Computed values

r2SCAN predicts that HfZr₃O in P-1 has a charge-current spin polarization Pj (majority spin positive) of 0.00 %, a minimum directional plasma frequency of 2.04 eV, a max. eigenvalue of the ωp tensor of 2.61 eV, a resistivity–mean free path product of 28.4 10⁻¹⁶ Ω m², a resistivity–mean free path product along the most favorable axis of 22.1 10⁻¹⁶ Ω m² and a worst-axis ρλ product of 33.7 10⁻¹⁶ Ω m².
r2SCAN predicts that Pt₅ZnGe in P4/mmm has a charge-current spin polarization Pj (majority spin positive) of 0.00 %, a minimum directional plasma frequency of 4.79 eV, a max. eigenvalue of the ωp tensor of 5.50 eV, a resistivity–mean free path product of 10.5 10⁻¹⁶ Ω m², a resistivity–mean free path product along the most favorable axis of 9.9 10⁻¹⁶ Ω m² and a worst-axis ρλ product of 11.9 10⁻¹⁶ Ω m².
r2SCAN gives CaPd4Si3 in P4/mmm a charge-current spin polarization Pj (majority spin positive) of 0.00 %, a minimum directional plasma frequency of 3.79 eV, a max. eigenvalue of the ωp tensor of 5.42 eV, a resistivity–mean free path product of 11.7 10⁻¹⁶ Ω m², a resistivity–mean free path product along the most favorable axis of 9.6 10⁻¹⁶ Ω m² and a worst-axis ρλ product of 20.4 10⁻¹⁶ Ω m².
r2SCAN gives Ni3In4 in C2/m a charge-current spin polarization Pj (majority spin positive) of 0.00 %, a minimum directional plasma frequency of 4.64 eV, a max. eigenvalue of the ωp tensor of 6.31 eV, a resistivity–mean free path product of 11.3 10⁻¹⁶ Ω m², a resistivity–mean free path product along the most favorable axis of 8.8 10⁻¹⁶ Ω m² and a worst-axis ρλ product of 14.5 10⁻¹⁶ Ω m².